We ran DFT (r2SCAN) on K2ZrWN4 (space group I-4) and found that its ΔEf is -0.99 eV per atom.

When tau-boride Nb2Co21B6 is calculated with DFT (r2SCAN), the ΔEf is -0.19 eV per atom.

When Ti2VPt (space group Ama2, orthorhombic) is calculated with DFT (r2SCAN), the ΔEf is -0.64 eV per atom.

When Sc2IrPd3Sn4 (space group P-4m2) is calculated with DFT (r2SCAN), the ΔEf is -0.49 eV per atom.

We ran DFT (r2SCAN) on LaSc3Ag2 (space group P4/mmm, tetragonal) and found that its ΔEf is -0.14 eV per atom.

When ScZr4Te8 (space group R-3m, rhombohedral) is calculated with r2SCAN+rVV10, the ΔEf is -1.12 eV per atom.

We ran r2SCAN+U on CsCoCl3·2H2O (space group Pcca) and found that its ΔEf is -1.33 eV per atom.

When SrZnBr4 (space group I41/a, tetragonal) is calculated with r2SCAN+rVV10, the ΔEf is -1.71 eV per atom.

When ZrV3B4 (space group Pmm2) is calculated with DFT (r2SCAN), the ΔEf is -0.79 eV per atom.

When CaYCu4 (space group Imm2, orthorhombic) is calculated with DFT (r2SCAN), the ΔEf is -0.16 eV per atom.

When Ba3Zn2Ga4 (space group P-6m2, hexagonal) is calculated with DFT (r2SCAN), the ΔEf is -0.45 eV per atom.

We ran DFT (r2SCAN) on PtTl2 (space group I4/mcm, tetragonal) and found that its ΔEf is -0.10 eV per atom.